Simulation summary

RPBE run on monoclinic PdSc₄Te (P2₁/m), (001)-oriented surface, slab: large finished: RPBE adsorption energy of H = -1.02 eV, RPBE adsorption energy of S = -3.81 eV, ΔE_H* − ΔE_S* (RPBE) = 2.80 eV
RPBE run on orthorhombic BaGe₅ (Imma), (001)-oriented surface finished: RPBE adsorption energy of H = 0.44 eV
RPBE run on hexagonal GaAg₃ (P6̄m2), (0001)-oriented surface (remark: relaxed again to a volume 10% larger than its try's) finished: RPBE adsorption energy of H = 0.32 eV, RPBE-calculated adsorption energy E_ads for OH = 0.35 eV, RPBE adsorption energy of H relative to that of OH = -0.03 eV
RPBE run on LaZn3In (Cmme), (110) surface (remark: relaxed again to a volume 8% larger than its try's) finished: RPBE adsorption energy of H = -0.08 eV
RPBE run on α-Ta₂C (P3̄m1), (011̄1)-oriented surface finished: RPBE adsorption energy of H = -1.24 eV
RPBE run on orthorhombic Cu₂Fe₃Mn₃ (Pmmm), (112)-oriented surface, slab: large finished: RPBE adsorption energy of H = -0.69 eV
RPBE run on rhombohedral SnPbTe₂ (R3̄m), (101̄7)-oriented surface finished: RPBE adsorption energy of H = 1.23 eV
RPBE run on tetragonal In₄AuNi (P4/mmm), (101)-oriented surface (remark: relaxed again to a volume 8% larger than its try's) finished: RPBE adsorption energy of H = -0.011 eV, RPBE-calculated adsorption energy E_ads for CO = -0.93 eV, RPBE adsorption energy of H relative to that of CO = 0.92 eV
RPBE run on orthorhombic ZrHf₃N (Pmn2₁), (010)-oriented surface finished: RPBE adsorption energy of H = -0.96 eV
RPBE run on inverse perovskite InSm₃N, (100)-oriented surface finished: RPBE adsorption energy of H = -0.63 eV
RPBE run on Ti5N4 (I4/m), (001) surface finished: RPBE adsorption energy of H = -0.55 eV
RPBE run on orthorhombic Sc₂SbS (Pnma), (111)-oriented surface finished: RPBE adsorption energy of H = -0.64 eV, RPBE-calculated adsorption energy E_ads for NH₂ = -1.53 eV, RPBE adsorption energy of H relative to that of NH₂ = 0.89 eV
RPBE run on WRh2Zn (P4/mmm), (001) surface finished: RPBE adsorption energy of H = -0.22 eV, RPBE-calculated adsorption energy E_ads for CO = -1.177 eV, RPBE adsorption energy of H relative to that of CO = 0.96 eV
RPBE run on orthorhombic Fe₄ScSi₂ (Pnnm), (110)-oriented surface finished: RPBE adsorption energy of H = -0.60 eV, RPBE adsorption energy of S = -2.31 eV, ΔE_H* − ΔE_S* (RPBE) = 1.72 eV
RPBE run on Rh3CuAl2 (P-3m1) finished: RPBE adsorption energy of H = -0.47 eV, RPBE-calculated adsorption energy E_ads for OH = -0.16 eV
RPBE run on BeAlB (F-43m), (111) surface finished: RPBE adsorption energy of H = -0.46 eV
RPBE run on rhombohedral In₂Li₃ (R3̄m) (remark: −0.39 eV and −0.50 eV on other faces) finished: RPBE adsorption energy of H = -0.20 eV
RPBE run on NiCuSb2 (P-3m1), (10-10) surface finished: RPBE adsorption energy of H = 0.157 eV
RPBE run on monoclinic Zn₃Co₆Fe (P2₁/m), (100)-oriented surface finished: RPBE adsorption energy of H = -0.34 eV, RPBE-calculated adsorption energy E_ads for OH = -0.31 eV, RPBE adsorption energy of H relative to that of OH = -0.04 eV
RPBE run on trigonal ZrTlTe₂ (P3̄m1), (0001)-oriented surface finished: RPBE adsorption energy of H = 0.61 eV
RPBE run on Bi4SbS7 (Cm), (001) surface (remark: relaxed again to a c axis 14% longer than its try's) finished: RPBE adsorption energy of H = 0.28 eV
RPBE run on monoclinic Sc₃AsTe₂ (C2/m) finished: RPBE adsorption energy of H = 0.19 eV, RPBE-calculated adsorption energy E_ads for OH = -1.26 eV, RPBE adsorption energy of H relative to that of OH = 1.45 eV
RPBE run on hexagonal Sn₂GaMg₆ (P6̄2m), (112̄1)-oriented surface finished: RPBE adsorption energy of H = -0.30 eV
RPBE run on orthorhombic Ga₃Sr₂ (Cmcm), (010)-oriented surface finished: RPBE adsorption energy of H = -0.19 eV
RPBE run on orthorhombic AlWB (Cmcm), (010)-oriented surface finished: RPBE adsorption energy of H = -0.75 eV